Calculations on NbWMn₄ (space group P3̄m1) with GGA-PBEsol yield a formation energy from the elements of -0.17 eV per atom.
With r²SCAN, we obtain for a BaMnP(100) slab (space group P4/nmm) (t_film = 7.5 Å) a density of states N(E) averaged over approximately EF ± 0.2 eV of 0.498 states/eV per atom, a spin polarisation of the electronic states near the Fermi level of -3.45 % and a maximum local spin moment of 2.864 μ_B.
With r²SCAN, we obtain for neutral interstitial oxygen (Oᵢ) in Hf₄Zr₃N₇ (space group C2/m) (simulation box of 42 atoms) a density of states N(E) averaged over approximately EF ± 0.4 eV of 0.283 states/eV per atom.
Calculations on a neutral osmium vacancy (Vac_Os) in VOs (space group Pm3̄m) (in the osmium-rich limit, using a cell of 32 atoms) with MACE-MPA-0 (machine-learned potential) yield a formation enthalpy of 0.91 eV.
With GGA-PBEsol, we obtain for a PbSn₂S₂Se(001) slab (space group Cmc2₁) (t_film = 8.8 Å) a theoretical energy band gap of 0.94 eV.
With HSE06+D3, we obtain for ScSbSe₂Te (space group Cm) a unit cell dimension a of 21.14 Å, a length of lattice vector b of 3.967 Å, a c-axis lattice parameter of 10.91 Å, a calculated density of 5.444 g/cm3, an average nearest-neighbor distance of 2.736 Å and a β (conventional cell) of 115.2 °.
With HSE06, we obtain for neutral antisite aluminum on the nickel sublattice (AlNi) (next to 8 Al, 1 Ni and 5 Rh) in RhNiAl₂ (space group P4/mmm) (simulation box of 24 atoms) (remark: doubtful: the average over energy may be far from the value at the Fermi level itself, and can even change the other way) a density of states N(E) averaged over approximately EF ± 0.4 eV of 0.367 states/eV per atom.
With MACE-MPA-0 (machine-learned potential), we obtain for chlorine at the selenium position (ClSe) in BaAg₂SiSe₂Te₂ (space group Fmm2) (site fraction 1/8) a substitution energy E_sub of -0.36 eV.
Calculations on a HfPdNiAl(112̄0) slab (space group P6̄m2) (t_film = 4.1 Å) with PET-OMat-S (machine-learned potential) yield a surface energy σ of 1.74 J/m^2.
With HSE06, we obtain for a Cd₂SPo(110) slab (space group I4̄2d) (t_film = 8.9 Å) a theoretical minimum vertical band gap of 1.857 eV.
With r²SCAN+SOC, we obtain for an Y₂HfN₃(110) slab (space group I4/mmm) (t_film = 9.5 Å) a surface energy σ of 1.14 J/m^2.
With LDA, we obtain for TaNbW4 (space group P-3m1) a density of states N(E) averaged over approximately EF ± 0.2 eV of 0.432 states/eV per atom.
With MACE-MPA-0 (machine-learned potential), we obtain for MnRh6Al5 (space group Cmmm) a mean atomic volume of 13.7 Å³ per atom.
With GGA-PBEsol, we obtain for a neutral magnesium vacancy (VMg) (site 3 of 3) in Mg₅Ni₃O₈ (space group R3̄m) (simulation box of 32 atoms) a net spin magnetization integrated over the cell of 10 μ_B and a maximum local spin moment of 1.515 μ_B.
Calculations on BiSb₃Te₆ (space group Pm) with rev-vdW-DF2 yield a mean atomic volume of 33.7 Å³ per atom.
Calculations on Br substituting for O (site 2 of 4) in α-Cu3V2O8 (space group P-1) (1 in 16) with optPBE-vdW (remark: doubtful: the moment doesn't fit the electron count, so bands are partly filled on this k-mesh) yield a net spin magnetization integrated over the cell of 1.485 μ_B and a maximum local spin moment of 0.512 μ_B.
Calculations on a neutral germanium vacancy (VGe) in Fe₂Co₃Ge (space group P3̄m1) (simulation box of 36 atoms) with LDA yield a maximum local spin moment of 2.639 μ_B.
With r²SCAN, we obtain for Co3Ni3Cu (space group P63/m) a theoretical energy band gap of 0.00 eV.
Calculations on a thin film exposing the (101̄0) face of Zr₆VGa₂ (thickness ≈ 13 Å, indices referred to the ordered cell, In substituted for the outermost Ga) with GGA-PBEsol yield an E_vac − EF of 3.91 eV.
With BEEF-vdW, we obtain for cobalt at the iron position (CoFe) (next to 8 Fe) in D03 Fe₃Ga (site fraction 1/24) a density of states N(E) averaged over approximately EF ± 0.4 eV of 0.959 states/eV per atom, a spin polarisation of the electronic states near the Fermi level of -48.62 %, a net spin magnetization integrated over the cell of 51.58 μ_B and a maximum local spin moment of 2.437 μ_B.
Calculations on the (110) surface of In5S7 (space group C2/m) (7.2 Å film) with r²SCAN+SOC (remark: doubtful: it includes the strain energy of another functional's geometry) yield a surface energy σ of 0.45 J/m^2.
With GGA-PBEsol, we obtain for a neutral tantalum vacancy (VTa) (site 2 of 3) in Ta₅NbC₆ (space group P3̄m1) (48-atom cell, μi = μi(pure element)) (remark: doubtful) a formation enthalpy of 4.60 eV.
With GGA-PBEsol, we obtain for tellurium at the iodine position (TeI) in La₅Sn₃I (space group P6₃/mcm) (site fraction 1/4) a density of states N(E) averaged over approximately EF ± 0.4 eV of 0.870 states/eV per atom.
With HISS, we obtain for a neutral Ti vacancy in TiMoPd6 (space group Pmm2) (32-atom cell) a density of states N(E) averaged over approximately EF ± 0.4 eV of 0.471 states/eV per atom.
Calculations on a two-dimensional (2D) nanosheet of TiSTe (space group R3̄m) (1 monolayer) with PET-OMAD-S (machine-learned potential) (remark: doubtful: it includes the strain energy of another functional's geometry) yield a formation energy from the elements of -1.04 eV per atom.
With r²SCAN+rVV10, we obtain for chlorine at the selenium position (ClSe) in Zr₃Ti₃CoSe₂ (space group P6̄2m) (doped with 8.33% chlorine) a density of states N(E) averaged over approximately EF ± 0.4 eV of 0.723 states/eV per atom.
Calculations on As substituting for O (site 5 of 5) in monoclinic Y2O3 (space group C2/m) (1 in 18) with r²SCAN+D3(BJ) (remark: doubtful: it includes the strain energy of another functional's geometry) yield a substitution energy E_sub of 7.83 eV.
With r²SCAN, we obtain for Nb substituting for Mo in MoPd6Zn (space group P4/mmm) (1 in 4) a unit cell dimension a of 3.899 Å, a c-axis lattice parameter of 7.757 Å, an average of the 12 shortest interatomic distances from the doping site of 2.749 Å and a change in average atomic volume of 0.388 %.
Calculations on Se substituting for O (next to 4 Sc) in ScO2 (space group C2/m) (1 in 16) with LDA (remark: doubtful: it includes the strain energy of another functional's geometry) yield a substitution energy E_sub of 7.16 eV.
Calculations on a TiGeO₄(110) slab (space group C2/m) (t_film = 10.5 Å) with GGA-PBEsol yield a surface energy σ of 0.66 J/m^2.
Calculations on a BaMn₃As₃(0001) slab (space group P6₃/m) (t_film = 4.1 Å) with GGA-PBEsol yield a maximum local spin moment of 0.000 μ_B.
Calculations on CaIrZn₂ (space group Cmcm) with r²SCAN yield a formation energy from the elements of -0.39 eV per atom.